Calculations on AlGaSe4Zn in #82 with PBE yield an electron effective mass of 0.16 electron masses.